First-principles data

Calculations on the (100) surface of LaZn5Ga2 (Immm) (10.1 Å film) with HSE12s (remark: doubtful) yield a density of states N(E) averaged over approximately EF ± 0.2 eV of 0.340 states/eV per atom.

Calculations on hexagonal ZrCuSn (P6_3mc, No. 186) with GGA-PBEsol yield a density of states N(E) averaged over approximately EF ± 0.2 eV of 0.445 states/eV per atom, a VRH shear modulus G of 69.17 GPa, a Young's modulus E in the Hill approximation of 173.8 GPa, an elastic modulus C11 of 220.7 GPa, an elastic modulus C12 of 86.24 GPa and an elastic modulus C13 of 76.56 GPa.

With rVV10, we obtain for triclinic Te2O3F2 (P-1, No. 2) an atomic volume of 15 Å^3/atom.

Calculations on Re replacing Cu (ReCu) (site 2 of 2) in kesterite Cu2ZnSnS4 (1 out of 8) with BEEF-vdW (remark: doubtful: it includes the strain energy of another functional's geometry) yield an energy of substitution of 2.9 eV.